Computed values

According to HSE06, α-LiAlO<sub>2</sub> [R-3m, no. 166] has a computed band gap of 8.3 eV.